DFT results

With r²SCAN+rVV10//rev-vdW-DF2, we obtain for Ru(cod)(CO)3 adsorbed on Ru(0001) precovered with 1.3 cod per nm² (1.59 nm² cell, cod: 1,5-cyclooctadiene) (remark: the same calculation in rev-vdW-DF2 missed its lab check on clean surfaces; an adsorbed state may be short-lived; a ligand is bound by another atom than usual) an E$_{ads}$ − E$_{ads}$(clean surface), positive if weaker of 0.02 eV.